Simulation summary

- Zn5Ga in Amm2: r²SCAN (remark: metallic, and in good metals electrons carry most of the heat) bulk over shear modulus 3.62, longitudinal sound speed 3.63 km/s, transverse sound speed 1.63 km/s, mean sound speed 1.84 km/s, Debye temperature 221 K, minimum lattice thermal conductivity 0.62 W/(m K)
- tetragonal barium manganese silver phosphide (BaMnAgP) in P4/nmm: r²SCAN largest spin moment within a sphere 3.63 μB
- K2CrHf2S6 in C2/m: r²SCAN electron mass (at 3° from a) 1.3 m_e, electron mass (along b) 1.5 m_e, electron mass (at 3° from the normal to the ab plane) 13 m_e
- trigonal thallium platinum sulfide (TlPt₂S₃) in P-3m1: r²SCAN mean Bader basin volume (Tl) 28.8 Å³, mean Bader basin volume (Pt) 18.3 Å³, mean Bader basin volume (S) 22.8 Å³
- monoclinic Cu₂MgSSe₃Si in Cm: r²SCAN electron mass (along b) 0.20 m_e, electron mass (at 26° from c) 0.21 m_e, electron mass (at 26° from the normal to the bc plane) 0.21 m_e
- orthorhombic intermetallic PuCu₂ in Imma: r²SCAN states at the Fermi level per eV per atom of its element (Pu 6d) 0.65, states at the Fermi level per eV per atom of its element (Pu 5f) 1.06, states at the Fermi level per eV per atom of its element (Cu 3d) 0.074
- rhombohedral intermetallic YAg₂Zn₉ in R-3m: r²SCAN wavelength (dip in reflectance) 670 nm, reflectance (dip in reflectance) 59 %
- trigonal CaO₆PdSe in P312: HSE computed least direct gap 3.52 eV, computed band gap with spin-orbit coupling 3.41 eV